Calculated properties

V_S near the interface of amorphous HfO2 deposited on monolayer WS2, z = 1.5 Å into the WS2 monolayer, with z = 0 at interface 1 by TASK (remark: one site in one model; shallow levels aren't counted) → charge state of lowest formation energy for EF at the WS2 monolayer VBM 0.00 e, charge state with the lowest formation energy for EF at the CBM of ML WS2 -1 e